* BaSrTi₂O₆ (P4mm, No. 99), +1.2% uniaxial strain along [100]: GGA-PBE lowest optical phonon frequency at Γ (imaginary shown as negative) -173.0 cm^-1